Simulation summary

Within r²SCAN, P impurity at the hcp Ru (11-24)[1-100] symmetric tilt GB (interstitial site, solute coverage 3.1 atoms/nm²) is found to have a minimum P-Ru internuclear distance of 2.26 Å, a Bader charge of the P solute of -0.24 e and an additional expansion perpendicular to the boundary plane vs. the clean boundary of 0.25 Å.
substitutional P on the Al site of the Σ9(221)[1-10] symmetric tilt grain boundary in CsCl-type RuAl (3.75 solute atoms/nm²) was studied in r²SCAN, where its minimum P-Ru internuclear distance equals 2.21 Å, its minimum P-Al internuclear distance equals 2.74 Å, its Bader charge of the P solute equals -0.44 e and its additional expansion perpendicular to the boundary plane vs. the clean boundary equals -0.05 Å.